We ran r2SCAN on Pb3Ca2O8 [C2/m, #12] and found that its shear modulus G is 38 GPa and its elastic modulus is 101 GPa.
We ran r2SCAN+rVV10 on Nb8Hf8CsSi16Sb9Te7 [Cm, #8] and found that its shear modulus G is 31 GPa and its elastic modulus is 76 GPa.
When Ga2HgTi [P4/mmm, #123] is calculated with r2SCAN, the shear modulus G is 42 GPa and the elastic modulus is 112 GPa.
We ran r2SCAN+rVV10 on Sr3Sn2Se5 [P1] and found that its shear modulus G is 22 GPa and its elastic modulus is 54 GPa.